First-principles data

compound & case & theory & remark & result \\
\hline
hydroxylated α-Al$_2$O$_3$(0001) with a bridging OH density of 15.3 nm⁻² & band of the antisymmetric deformation of CH3 bonded to Si (6 modes per cell) at the reacting site before the step O-SiMe3* + ZnEt2 → O-ZnEt* + SiMe3Et (earlier: SiMe3(NMe2) binds at O-H and loses NMe2 as HNMe2), 1.4 nm² cell & GGA-PBEsol & not checked against measurements & IR intensity per cell with the field normal to the surface 11 km/mol \\
CH$_2$CCH adsorbate on Rh(100) & - & rev-vdW-DF2 & - & sum of net atomic Bader charges over the adsorbate -0.34 e; change in work function due to adsorption of one adsorbate per 1.16 nm² -0.35 eV; ω$_{max}$ of the adsorbate (harmonic) 3082 cm⁻¹ \\